Calculated properties

compound & space group & method & result \\
\hline
Cu3AsSe3S & #8 & RPBE & RPBE-calculated hydrogen adsorption energy ΔE_H* -0.32 eV; RPBE Ead(CO) -0.41 eV; H adsorption energy minus CO adsorption energy (RPBE) 0.09 eV \\
CdTe & P4/nmm & r²SCAN+rVV10 & net magnetization 0.00 μ_B/atom \\